First-principles data

HISS gives a Si dangling bond (backed by three Si, a centre of the Pb family) with Al in place of the Si near the interface of interface between SiO2 and Si(001) in model 3 (0.9 Å from interface 1 on the Si side) (remark: one site in one model; shallow levels aren't counted) a charge state stable for all Fermi levels in the Si band gap of 0.00 e.
HSE06 hybrid DFT gives near-interface O vacancy in HfSiO4/Si(001) (depth 4.4 Å in the amorphous HfSiO4 from interface 2, the bottom (001) face of Si against HfSiO4, site with 1 Hf + 2 Si neighbours) (remark: one site in one model; shallow levels aren't counted; includes a wider rearrangement of the stack) a charge state stable for all Fermi levels in the Si band gap of 0.00 e.
HSE06 hybrid DFT gives normal Si-Si bond near the interface between Si(001) and Si4O5N2 (0.1 Å into the a-Si4O5N2 from interface 2) (remark: one site in one model; shallow levels aren't counted; a lower state of another sort isn't counted) a charge state stable for all Fermi levels in the Si band gap of 0.00 e.